Simulation summary

compound; system; theory; result
AlN model cluster Al(OH)₂(H₂O)-NH₂ at the first transition state of its aluminum–nitrogen bond cleavage by HCl in aqueous medium; "3 further explicit waters, etchant at 1 mol/L, its parts already together, a path on which the metal first binds the new group; at this point: Al-Cl forms and H transfer"; B3LYP-D4/C-PCM; "Al–N distance to the leaving group 1.936 Å; unsigned wavenumber of the imaginary mode 574 cm-1; internuclear distance of the nascent Al–Cl bond 3.171 Å; ∠(forming bond, bond to LG) 75 °"
intermediate of the gas-phase ligand exchange Nb(N(CH3)2)5 + Al(CH3)3 → Nb(N(CH3)2)4(CH3) + Al(N(CH3)2)(CH3)2; singlet, containing both reactant and product bonds, off the reaction pathway; ωB97X-D3(BJ); "distance between the Al and N atoms that become bonded in the reaction 1.94 Å; Mayer bond order of the Al–N bond formed in the reaction 0.57"